Calculated properties

tetragonal Ga2 Mg1 Te4 (I-4, #82) was studied in SevenNet-0 (machine-learned potential), where its bulk modulus equals 22 GPa. triclinic ordered WSe0.5S0.5Te (P1, #1) was studied in PET-OMAD-S+D3(BJ) (machine-learned potential), where its bulk modulus equals 68 GPa.